a single Cu adatom at a B step (with a triangular microfacet) of Ir(111) was studied in transition-state theory on RPBE with r2SCAN+rVV10's prefactor (remark: the same calculation in r2SCAN+rVV10 missed its lab check on barriers), where its single-path hop rate of a step-attached adatom along the step foot at 25 °C equals 59000 s⁻¹, its single-path hop rate of a step-attached adatom along the step foot at 100 °C equals 2e+06 s⁻¹, its single-path hop rate of a step-attached adatom along the step foot at 250 °C equals 1.1e+08 s⁻¹ and its single-path hop rate of a step-attached adatom along the step foot at 400 °C equals 1e+09 s⁻¹. a single Ru adatom at an A step (with a square microfacet) of Cu(111) was studied in transition-state theory on PBEsol with r2SCAN+rVV10's prefactor (remark: the same calculation in r2SCAN+rVV10 missed its lab check on barriers; the adatom is metastable, as it's lower once it enters or rearranges the surface), where its single-path hop rate of a step-attached adatom along the step foot at 25 °C equals 36000 s⁻¹, its single-path hop rate of a step-attached adatom along the step foot at 100 °C equals 1.4e+06 s⁻¹, its single-path hop rate of a step-attached adatom along the step foot at 250 °C equals 9.6e+07 s⁻¹ and its single-path hop rate of a step-attached adatom along the step foot at 400 °C equals 9.9e+08 s⁻¹. a single Ru adatom at a B step (with a triangular microfacet), with Zn in every third site of its edge, of Ru(0001) was studied in transition-state theory on PBEsol (remark: the same calculation in r2SCAN+rVV10 missed its lab check on barriers; functionals disagree on its spin; the added element's arrangement is assumed), where its single-path hop rate of a step-attached adatom along the step foot at 25 °C equals 1.9e-05 s⁻¹, its single-path hop rate of a step-attached adatom along the step foot at 100 °C equals 0.048 s⁻¹, its single-path hop rate of a step-attached adatom along the step foot at 250 °C equals 350 s⁻¹ and its single-path hop rate of a step-attached adatom along the step foot at 400 °C equals 49000 s⁻¹. an isolated Rh adatom at an Co-alloyed B-type step edge on Rh(111) (Co in alternate edge sites) was studied in transition-state theory on r2SCAN+rVV10 with PBEsol's prefactor (remark: this method missed its lab check on barriers; the added element's arrangement is assumed), where its single-path hop rate of a step-attached adatom along the step foot at 25 °C equals 71 s⁻¹, its single-path hop rate of a step-attached adatom along the step foot at 100 °C equals 8200 s⁻¹, its single-path hop rate of a step-attached adatom along the step foot at 250 °C equals 1.8e+06 s⁻¹ and its single-path hop rate of a step-attached adatom along the step foot at 400 °C equals 3.7e+07 s⁻¹. a single Sb adatom at a close-packed step of Mo(110) was studied in transition-state theory on PBEsol with r2SCAN+rVV10's prefactor (remark: the same calculation in r2SCAN+rVV10 missed its lab check on barriers), where its single-path hop rate of a step-attached adatom along the step foot at 25 °C equals 9800 s⁻¹, its single-path hop rate of a step-attached adatom along the step foot at 100 °C equals 450000 s⁻¹, its single-path hop rate of a step-attached adatom along the step foot at 250 °C equals 3.5e+07 s⁻¹ and its single-path hop rate of a step-attached adatom along the step foot at 400 °C equals 3.9e+08 s⁻¹.